crystal; system; method; strain energy per atom [meV per atom]; average in-plane normal stress (+ tensile, − compressive) [GPa]
chalcopyrite copper aluminum telluride; -2.4% biaxial strain in the (001) plane, other dimensions held; PBEsol+D3; 13.09; -3.611